Q: What does DFT-r2SCAN give for the (100) Ba1 Fe1 P1 surface (No. 129) (17.1 Å film)?
A: The average nearest-neighbor distance ⟨d_NN⟩ is 2.496 Å, the distance between the top and bottom atomic planes of the slab is 16.14 Å and the minimum nearest-neighbour distance is 2.139 Å.

Q: What does DFT-PBEsol give for the (100) surface of FeCo8 (I4/mmm) (7.4 Å film)?
A: The average nearest-neighbor distance ⟨d_NN⟩ is 2.359 Å, the distance between the top and bottom atomic planes of the slab is 5.926 Å and the minimum nearest-neighbour distance is 2.328 Å.

Task: estimate the DFT-PBEsol result for the (010) Au3 Pd2 Sn2 surface (No. 12) (8.7 Å film).
Answer: average nearest-neighbor distance ⟨d_NN⟩ 2.719 Å, distance between the top and bottom atomic planes of the slab 6.861 Å and minimum nearest-neighbour distance 2.615 Å

Q: What does DFT-r2SCAN give for the (010) sodium ozonide surface (No. 44) (16.2 Å film)?
A: The average nearest-neighbor distance ⟨d_NN⟩ is 1.587 Å, the distance between the top and bottom atomic planes of the slab is 15.75 Å and the minimum nearest-neighbour distance is 1.311 Å.